First-principles data

InRbO2 [R3m, no. 160] by r2SCAN -> mean electron effective mass 0.30 m_e
Mg2LuAg [F-43m] by r2SCAN -> bulk modulus 59 GPa
ZrIn3 [I4/mmm], +2.4% biaxial strain in the (001) plane, other dimensions held by HSE06 -> density of states within about 0.2 eV of the Fermi level 0.339 states/eV per atom, mean Fermi velocity 7.051 10⁵ m/s, energy relative to the unstrained cell 16.26 meV/atom, mean in-plane stress, positive in tension 4.620 GPa
In2AuNi [P-3m1, no. 164] by r2SCAN -> volume 19.7 Å³/atom
WInO4 [Cmmm] by MS-PBEl -> formation energy -1.64 eV/atom
LaCsO2 [P6_3/mmc, no. 194] by r2SCAN -> formation energy -2.81 eV/atom
CuRuScMg [F-43m, no. 216] by MACE-MPA-0 (machine-learned potential) (remark: without LO-TO splitting) -> highest zone-center phonon frequency 270 cm-1
ordered BeCdSe0.5Te1.5 [Fmm2, no. 42] by PBEsol -> volume 26.2 Å³/atom
WMo [C2/m] by TASK -> density of states within about 0.2 eV of the Fermi level 0.446 states/eV per atom
Al2Pt3Mo [P4/mmm, no. 123] by LDA (VWN) -> density of states within about 0.2 eV of the Fermi level 0.494 states/eV per atom
In4NiIr [P4/mmm, no. 123] by HSE06 -> volume 20.5 Å³/atom
Nb2Ta2AsN3 [Pmm2, no. 25], ε_biax = +1.6% in the (001) plane by PBEsol (remark: without LO-TO splitting) -> highest zone-center phonon frequency 539 cm-1